Simulation summary

| crystal | symmetry | functional | result |
|---|---|---|---|
| GaScIn2N4 | R-3m | DFT-PBEsol | crystal density 7.255 g/cm3; average nearest-neighbor distance ⟨dNN⟩ 2.228 Å; unit cell dimension a 3.198 Å; lattice constant c 31.05 Å; avg. NN distance at the Ga site (6 neighbors) 2.182 Å |
| Al₂InN₃ | P3̄m1 | DFT-PBEsol | crystal density 6.011 g/cm3; average nearest-neighbor distance ⟨dNN⟩ 2.096 Å; unit cell dimension a 3.003 Å; lattice constant c 7.454 Å; avg. NN distance at the Al site (6 neighbors) 2.071 Å |